First-principles data

We ran GGA-PBEsol on C14 HfFe2 (P63/mmc, no. 194) and found that its crystallographic density D_x is 11.94 g/cc, its mean nearest-neighbour distance is 2.555 Å, its a is 4.854 Å, its lattice constant c is 7.913 Å and its mean distance d_avg of the 16 nearest atoms from the Hf site is 2.875 Å. In experiments on HfFe2 (P63/mmc), a = 4.978, c = 8.137 Å (MgZn2 type (C14)).
When InLi3O2 (Cmce) is calculated with GGA-PBEsol, the crystallographic density D_x is 3.587 g/cc, the mean nearest-neighbour distance is 1.977 Å, the a is 7.498 Å, the length of lattice vector b is 6.450 Å, the lattice constant c is 6.420 Å and the mean distance d_avg of the 2 nearest atoms from the Li site is 1.938 Å.
When Cu5Pt3Ni2 (P2/m) is calculated with LDA, the crystallographic density D_x is 14.04 g/cc, the mean nearest-neighbour distance is 2.487 Å, the a is 6.267 Å, the length of lattice vector b is 2.673 Å, the lattice constant c is 7.380 Å and the interaxial angle β in the conventional cell is 102.5 degrees.
We ran GGA-PBE on HfWS5 (I4mm, no. 107) and found that its crystallographic density D_x is 3.544 g/cc, its mean nearest-neighbour distance is 2.295 Å, its a is 6.508 Å, its lattice constant c is 11.56 Å and its mean distance d_avg of the 2 nearest atoms from the S site is 2.361 Å.
When Cu2CoGa (Fm-3m, no. 225) is calculated with GGA-PBEsol, the crystallographic density D_x is 9.139 g/cc, the mean nearest-neighbour distance is 2.471 Å, the a is 5.707 Å and the mean distance d_avg of the 8 nearest atoms from the Cu site is 2.471 Å.
When Ga3PBi2 (Imm2, no. 44) is calculated with GGA-PBE, the crystallographic density D_x is 6.346 g/cc, the mean nearest-neighbour distance is 2.529 Å, the a is 4.311 Å, the length of lattice vector b is 13.00 Å, the lattice constant c is 6.146 Å and the mean distance d_avg of the 4 nearest atoms from the Bi site is 2.767 Å.
We ran GGA-PBEsol on wurtzite ZnS and found that its crystallographic density D_x is 4.203 g/cc, its mean nearest-neighbour distance is 2.320 Å, its a is 3.783 Å, its lattice constant c is 6.212 Å and its mean distance d_avg of the 4 nearest atoms from the S site is 2.321 Å. Experiment gives it a density of 4.09 g/cm³ (wurtzite 2H, X-ray density) and a = 3.82, c = 6.26 Å (hexagonal).
We ran GGA-PBEsol on RbPbI2Br (Pmmm, no. 47) (started as P21/m) and found that its crystallographic density D_x is 4.820 g/cc, its mean nearest-neighbour distance is 3.264 Å, its a is 4.498 Å, its length of lattice vector b is 5.789 Å, its lattice constant c is 8.287 Å and its closest interatomic contact involving lead is 2.894 Å.
When Li2PbPBi (P4mm) is calculated with GGA-PBEsol, the crystallographic density D_x is 6.439 g/cc and the mean nearest-neighbour distance is 2.659 Å.
We ran GGA-PBEsol on In3NPAs (Cm, no. 8) and found that its crystallographic density D_x is 5.689 g/cc, its mean nearest-neighbour distance is 2.338 Å, its a is 20.83 Å, its length of lattice vector b is 3.951 Å, its lattice constant c is 6.984 Å and its interaxial angle β in the conventional cell is 109.4 degrees.
We ran GGA-PBE on Ba2SnTiO6 (Fm-3m, no. 225) (-1% biaxial strain in the (001) plane) and found that its crystallographic density D_x is 6.561 g/cc, its mean nearest-neighbour distance is 2.173 Å, its shortest O nearest-neighbour distance is 1.975 Å, its longest center-to-vertex distance in the O coordination polyhedron is 2.115 Å and its lattice strain Δd/d_0 of the (001) planes is 0.722 %.
When PbAlSiH (P3m1, no. 156) is calculated with rVV10, the crystallographic density D_x is 5.580 g/cc, the mean nearest-neighbour distance is 2.117 Å, the a is 4.190 Å, the lattice constant c is 5.153 Å and the mean distance d_avg of the 3 nearest atoms from the Pb site is 2.559 Å.